Computed values

## Mg8Hg23RhSe32 (space group No. 111)
r2SCAN+rVV10 results
energy of formation: -0.50 eV/atom

## PbBi5O7(NO3)4F (space group P1)
optB86b-vdW results
density: 6.97 g/cm³
energy above competing phases: 34 meV/atom